Relaxed structures from a DFT study of a free-standing (0001) film of 7 cation layers cut from α (corundum, R-3c) Al2O3; indexed on a 4.8 × 4.8 × 13.0 Å cell, 2×2 cell, bare, doped with 2 Mg for Al and 1 O vacancy per 78 Å² cell

They can include metastable forms, forms that only their symmetry keeps from distorting, and reference structures, such as a clean host or a free molecule. Many lattices were held, and may come from another functional. Learned potentials proposed many of the starting structures, and made any amorphous part.

A film (54 Al, 2 Mg and 83 O atoms), relaxed in r2SCAN+rVV10:
139
Lattice="9.4992 0 0 4.7496 8.2266 0 0 0 27.4" pbc="T T F"
Al 7.104 4.103 7.042
Al 11.852 4.111 7.022
Al 9.474 8.22 7.031
Al 14.225 8.22 7.077
O 1.662 0.035 7.176
O 6.403 0.036 7.193
O 3.855 1.43 7.18
O 8.596 1.431 7.188
O 1.547 2.637 7.179
O 6.291 2.632 7.188
O 4.032 4.148 7.182
O 8.785 4.15 7.172
O 6.226 5.537 7.186
O 10.977 5.544 7.178
O 3.918 6.741 7.183
O 8.67 6.744 7.175
Al 4.722 2.738 8.057
Al 9.476 2.74 8.053
Al 7.101 6.85 8.052
Al 11.85 6.847 8.06
Al 2.351 1.364 8.317
Al 7.103 1.367 8.329
Al 4.724 5.481 8.322
Al 9.474 5.48 8.315
O 5.47 1.459 9.342
O 10.211 1.457 9.315
O 3.247 2.727 9.324
O 7.983 2.767 9.317
O 5.457 4.021 9.342
O 10.204 4.02 9.327
O 7.838 5.577 9.328
O 12.583 5.552 9.333
O 10.378 6.842 9.329
O 5.624 6.866 9.317
O 7.86 8.128 9.32
O 12.6 8.116 9.326
Al 9.484 0.008 10.232
Al 7.092 4.127 10.214
Al 11.831 4.083 10.202
Al 9.491 8.211 10.216
Al 4.73 2.7 10.645
Al 9.449 2.754 10.647
Al 7.121 6.881 10.642
Al 11.863 6.843 10.651
O 8.691 1.308 11.436
O 4.006 1.247 11.517
O 6.345 2.898 11.547
O 11.086 2.853 11.497
O 3.781 4.041 11.494
O 8.552 4.139 11.523
O 6.374 5.428 11.509
O 11.146 5.367 11.529
O 4.017 6.911 11.496
O 8.763 6.962 11.515
O 6.223 8.216 11.508
O 10.948 8.205 11.495
Al 4.67 5.388 12.2
Al 2.338 1.384 12.363
Al 7.096 1.372 12.362
Al 9.499 5.5 12.356
Al 4.76 0.003 12.837
Mg 9.438 0.104 12.814
Al 11.838 4.099 12.85
Al 7.133 4.164 12.85
O 5.705 1.316 13.643
O 3.032 2.637 13.642
O 3.104 0.08 13.697
O 7.789 0.128 13.735
O 0.962 1.411 13.744
O 7.835 2.668 13.691
O 10.214 4.234 13.701
O 5.519 4.561 13.665
O 3.343 5.53 13.676
O 8.053 5.523 13.704
O 10.227 6.732 13.7
Al 9.49 2.725 14.533
Mg 4.771 2.771 14.451
Al 11.881 6.883 14.516
Al 7.373 6.88 14.687
Al 2.398 1.425 15.007
Al 7.093 1.369 15.01
Al 9.576 5.445 15.034
Al 4.699 5.37 15.144
O 6.414 5.621 15.837
O 13.4 6.864 15.799
O 6.41 8.076 15.804
O 3.997 1.426 15.919
O 8.778 1.479 15.86
O 6.248 2.749 15.898
O 10.96 2.758 15.894
O 3.985 3.991 15.941
O 8.784 4.006 15.869
O 11.2 5.587 15.869
O 8.661 6.818 15.932
O 11.153 8.097 15.895
Al 0.017 0.006 16.697
Al 7.145 4.091 16.725
Al 4.77 0.011 16.755
Al 2.37 4.099 16.767
Al 4.755 2.716 17.122
Al 9.512 2.73 17.162
Al 7.128 6.841 17.225
Al 11.872 6.854 17.172
O 0.758 1.258 18.029
O 5.657 4.106 18.045
O 5.491 6.937 18.034
O 12.789 8.213 18.03
O 5.492 1.271 18.068
O 3.13 2.826 18.085
O 7.891 2.827 18.062
O 10.404 4.105 18.065
O 7.869 5.377 18.051
O 12.614 5.404 18.064
O 10.254 6.936 18.078
O 8.023 8.198 18.074
Al 2.385 1.36 19.064
Al 7.136 1.362 19.051
Al 4.757 5.472 19.059
Al 9.511 5.473 19.076
Al 2.384 4.1 19.345
Al 7.132 4.103 19.32
Al 4.759 8.215 19.305
Al 9.51 8.212 19.344
O 1.572 0.09 20.194
O 6.337 0.094 20.202
O 3.88 1.29 20.213
O 8.636 1.293 20.182
O 1.68 2.686 20.206
O 6.441 2.692 20.192
O 3.956 4.213 20.207
O 8.696 4.211 20.208
O 6.261 5.417 20.192
O 11.009 5.405 20.219
O 4.069 6.809 20.19
O 8.813 6.802 20.218
Al 4.757 2.729 20.302
Al 9.498 2.733 20.346
Al 11.888 6.841 20.34
Al 7.133 6.849 20.378
